{"formula": "GeSSe", "case": "freestanding sheet, on the lattice of SnSSe", "xc": "DFT-HSE06", "conduction band minimum below the vacuum level [eV]": 5.70}
{"formula": "Ga₆P₄SbAs", "sg": "No. 8", "xc": "DFT-r2SCAN", "remark": "without LO-TO splitting", "highest Γ-point phonon frequency [cm⁻¹]": 377}
{"formula": "HfVSSe₃", "case": "freestanding sheet", "xc": "DFT (LDA)", "vacuum work function [eV]": 5.65}
{"formula": "WSnSe₄", "case": "freestanding sheet", "xc": "DFT-r2SCAN", "remark": "doubtful: it includes the strain energy of another functional's geometry", "heat of formation [eV atom⁻¹]": -0.30}
{"formula": "Ta₃Zr₂C₅", "sg": "No. 139", "xc": "DFT-r2SCAN", "density of electronic states g(E) within roughly 0.2 eV on either side of the Fermi level [states/eV per atom]": 0.282}
{"formula": "ordered Sn₀.₂₅Ge₀.₇₅S", "sg": "No. 8", "xc": "DFT-PBEsol", "atomic volume [A^3/atom]": 20.5}
{"formula": "Zn₃S₂Se", "sg": "No. 146", "xc": "PBE+D3", "m_e* [m_0]": 0.15}
{"formula": "CSi₂O₆", "sg": "No. 21", "case": "at 2 GPa", "xc": "DFT-HSE06", "computed band-gap energy [eV]": 7.93}